When a (112̄0)-oriented surface of Mg₃TeO₆ (magnesium orthotellurate) (space group R3̄, no. 148) is calculated with r2SCAN meta-GGA, the surface energy per unit area is 1.32 J/m^2.